Calculated properties

GeBi2Sb2Se7 [P3m1] by DFT-LDA (remark: doubtful: the gap is so narrow that the bands may be crossed or inverted) → computed smallest direct gap 0.026 eV
TiSiO4 [P2] by DFT (PBE) → computed smallest direct gap 3.630 eV